First-principles data

When the metathesis reaction TaI5 + TiCl4 → TaClI4 + TiCl3I in the gas phase is calculated with ωB97M-V//ωB97X-D3(BJ) (remark: not checked against measurements), the relative enthalpy ΔH of the singlet TS in step 1 of 2 at 298 K (separated reactants as zero) is -17.9 kJ mol⁻¹.